{"compound": "ScAl2", "space_group": "P63/mmc", "method": "vdW-DF-cx", "density of states within about 0.4 eV of the Fermi level [states/eV per atom]": 0.604}
{"compound": "Si4GeC3", "space_group": "P-43m", "system": "+1.6% biaxial strain in the (001) plane", "method": "hybrid DFT (HSE06)", "volume [Å³/atom]": 13}
{"compound": "Zn2CdMgS4", "space_group": "R3m", "method": "SevenNet-l3i5 (machine-learned potential)", "bulk modulus [GPa]": 61}
{"compound": "YZn3Ga4", "space_group": "P4/mmm", "method": "DFT (PBEsol)", "volume [Å³/atom]": 18}
{"compound": "Ga2Al2PAsSb2", "space_group": "Amm2", "method": "SevenNet-0 (machine-learned potential)", "shear modulus (Hill average) [GPa]": 20.32, "Young's modulus (Hill average) [GPa]": 54.22, "highest zone-centre vibration of the computed cell [cm⁻¹]": 352.1, "energy of mixing from Ga4PAsSb2 and Al4PAsSb2 in the Amm2 structure [meV/atom]": -7.461, "Poisson's ratio (Hill average)": 0.334, "Vickers hardness (empirical estimate) [GPa]": 3.069}
{"compound": "Mg2Lu3In", "space_group": "P-3m1", "method": "DFT (LDA)", "volume [Å³/atom]": 23}
{"compound": "GaInB2N3Sb", "space_group": "Cm", "method": "r²SCAN+SOC", "density of states within about 0.2 eV of the Fermi level [states/eV per atom]": 0.164}
{"compound": "FePTe", "space_group": "P21/c", "system": "on the lattice of FeAsTe", "method": "hybrid DFT (HSE06)", "lowest optical phonon at the zone centre (negative if imaginary) [cm⁻¹]": 113.1}